DFT results

At the r²SCAN+rVV10 level, the etch step (*Ge)GeF3 + F(g) → *Ge• + GeF4(g) (F• breaking the last Ge-Ge back bond; once the site has reacted with 2 HF) on Ge(110), with one H on each top Ge atom (1.36 nm² cell) (remark: not checked against measurements) shows a ΔE (separated reactants → separated products) of -3.25 eV, an energy of the adsorbed products relative to the separated reactants, before desorption of -3.57 eV and a reaction energy of the product desorption step of 0.31 eV.

According to r2SCAN, an In atom (bonded to 5 O; to 6 O without the defect; 2.17 Å from the defect) at an O vacancy (charge +2; the missing O was bonded to 2 In and 2 Zn; nearest metals In at 2.0 Å, In at 2.2 Å, Zn at 2.6 Å, Zn at 2.9 Å and Zn at 3.1 Å) in amorphous oxide with a metal composition of In:Ga:Zn = 3:1:1 (remark: such values missed their lab check, which had only other elements; a learned potential made the glass; includes a lasting rearrangement of the glass) has a C_Q(¹¹⁵In) of 107 MHz and an electric field gradient asymmetry parameter of 0.76.